Compound  Symmetry  Theory  Result
tetragonal Ga₈IrY₂  P4/mmm  DFT (r2SCAN)  minimum iridium–gallium bond distance d_min 2.53 angstrom; NN Ga–Ga separation 2.70 angstrom; minimum yttrium–gallium bond distance d_min 2.97 angstrom
orthorhombic BiGd₃O₄Cl₄  Amm2  DFT (r2SCAN)  conduction-band effective mass 5.30 m_e